Compound & Space group & Theory & DOS at the Fermi level (SOC included) [per eV per atom] \\
\hline
monoclinic Ba$_2$Sn$_2$Bi$_2$As & C2/m & r²SCAN+rVV10 & 0.40 \\